- V2AlC (vanadium aluminium carbide) (space group P6_3/mmc, No. 194), additional atom of antimony, having taken the site of one Al, which it pushed off: r²SCAN local magnetic moment on Sb 0 Bohr magnetons, trace of the relaxation volume tensor 20.9 Å3, d_min(Sb-V) 2.71 Å, d_min(Sb-Al) 2.96 Å